Compound	Space group	Method	Energy of the lowest plasmon for the best-conducting or the mean polarisation [eV]
tetragonal ZnAuMg	P4/nmm	r2SCAN, for the best-conducting or the mean polarisation	9.05